First-principles data

Task: estimate the RPBE//r2SCAN+rVV10 result for the ligand transfer F* + Zn(C2H5)2 → C2H5* + ZnF(C2H5), which hands C2H5 to a top Zr atom (originally bonded to 6 F) on (-111) crystal plane of beta-phase ZrF4, as a surface (1.80 nm² cell) (remark: not checked against measurements).
Answer: adsorption energy of the unreacted molecule (negative = exothermic) 0.42 eV, energy change from the separated reactants to the products as adsorbed, desorption not included 1.15 eV and ΔEr between separated reactants and separated products, surface in its lowest-lying structure found 1.35 eV

Q: What does G0W0@ωB97X-D3(BJ)//ωB97X-D3(BJ) give for gaseous Mo(allyl)3 (name: tris(allyl)molybdenum) (remark: not checked against measurements)?
A: The electron binding energy of occupied level 19, numbered downward from the highest with degenerate levels taken together is 16.2 eV, the electron binding energy of occupied level 20, numbered downward from the highest with degenerate levels taken together is 17.9 eV, the electron binding energy of occupied level 21, numbered downward from the highest with degenerate levels taken together is 18.6 eV, the electron binding energy of occupied level 22, numbered downward from the highest with degenerate levels taken together is 21.2 eV, the electron binding energy of occupied level 23, numbered downward from the highest with degenerate levels taken together is 21.6 eV and the electron binding energy of occupied level 24, numbered downward from the highest with degenerate levels taken together is 24.5 eV.

Task: estimate the PBEsol result for polar orthorhombic (Pca21) Hf0.5Zr0.5O2 with N on 3.12% of the anion sites and compensating vacancies on 1.56% of the O sites ((001) film at -2% biaxial strain, one quasi-random Hf16Zr16O61N2 cell, lowest unconstrained path found for polarization reversal in 32 formula units) (remark: not checked against measurements; the path passes a structure below both polar states).
Answer: polarisation switching barrier 37.6 meV per formula unit

Task: estimate the RPBE//rev-vdW-DF2 result for Mo((CH3)3CN)2Cl2* -> Mo((CH3)3CN)Cl2* + (CH3)3CN* on Mo(110) with 11.4×10¹⁴ O cm⁻² preadsorbed (1.75 nm² cell) (remark: the layer has a lower arrangement that the search missed; the layer rearranges into a higher form than its reference, and a lower one may exist).
Answer: ETS − E(gas-phase reactant) 2.93 eV

Q: What does r2SCAN give for an extra Nb atom in hydrogenated amorphous silicon carbonitride (SiCN:H) with 39% H (charge 0, mean over cells) (remark: the glass is a bond-switching model; a saddle is unconfirmed; charge or spin leaves the guest in some cells)?
A: The atoms-in-molecules charge of Nb at the migration TS is 1.58 e, the net spin moment at the transition state of migration is 1 μB, the d_min(Nb–X), X = any atom, migration saddle point is 1.78 Å and the glass strain energy at the top of the migration barrier is 9.10 eV.

Q: What does r2SCAN give for an O atom (bonded to 2 Ga and 2 Zn; 3.26 Å from the defect) at interstitial H (charge +1; as a hydroxyl; nearest metals Zn at 2.3 Å, Ga at 2.5 Å, Ga at 2.6 Å, Zn at 2.7 Å and Ga at 3.1 Å) in amorphous mixed oxide of indium, gallium and zinc in the atomic proportions 1:3:6 (remark: not checked against measurements; a learned potential made the glass; without the cell's charged background, about 0.2 eV higher per unit of positive charge; with the core hole its sign may differ)?
A: The initial-state contribution to the O 1s binding energy shift from the average over O atoms in the defect-free film is 0.70 eV and the initial-state chemical shift of the O 1s XPS binding energy from the same atom's defect-free value is 0.02 eV.

Q: What does r2SCAN give for Os migration by the interstitial mechanism in Mo2C (space group Pbcn) (axes a < c < b)?
A: The osmium Bader net charge in the minimum-energy state is -0.45 e, the magnetic moment of Os in the lowest-energy state is 0 μB, the relaxation volume Ω_rel of the lowest-energy state is 17.1 Å^3, the d_min(Os-C) in the lowest-energy configuration is 2.21 Å and the d_min(Os-Mo) in the lowest-energy configuration is 2.29 Å.

Q: What does HSE06 on r2SCAN geometries give for an O atom (bonded to 4 In; 2.95 Å from the defect) at interstitial H (charge -1; as H on metal; nearest metals In at 1.9 Å, In at 1.9 Å, In at 2.8 Å, Ga at 3.0 Å and Ga at 3.1 Å) in amorphous mixed oxide of indium, gallium and zinc in the atomic proportions 2:3:1 (remark: such values missed their lab check; a learned potential made the glass; usually not the lowest form at this charge; includes a lasting rearrangement of the glass)?
A: The ¹⁷O QCC (C_Q) is 4.44 MHz.